Computed values

r²SCAN+U gives ScU3O6(OH)6 (R-3) a net spin moment of 0.00 μB/atom.